Simulation summary

compound  symmetry  theory  reflectance (450 nm) [%]  reflectance (550 nm) [%]  reflectance (633 nm) [%]  reflectance (650 nm) [%]
Zr$_3$Pd  Cmcm  DFT (r2SCAN)  61  60  63  64
Sc$_2$NiZnC  P4/mmm  DFT (r2SCAN)  47  49  44  43
Sr2Ag4Sb3As  P-4m2  r2SCAN+rVV10  39  36  30  31
Au4In3Sn3  Cm  DFT (r2SCAN)  74  77  79  78
Zr$_3$Ru  Cmcm  DFT (r2SCAN)  55  54  55  55
Ti$_2$V$_3$Mo$_4$  P$\bar{3}$m1  DFT (r2SCAN)  58  60  60  60
Sc$_2$Pt$_9$Ga  P4/mmm  DFT (r2SCAN)  63  60  56  54
DyCd$_3$  Cmcm  DFT (r2SCAN)  52  60  62  63
ScAuGe  Pnma  DFT (r2SCAN)  53  55  55  55
ScZrIrZn  F-43m  DFT (r2SCAN)  38  37  48  50
SnGeP$_2$  Ima2  DFT (r2SCAN)  61  51  50  50
Hf$_3$AuCN  P$\bar{3}$m1  DFT (r2SCAN)  42  53  57  58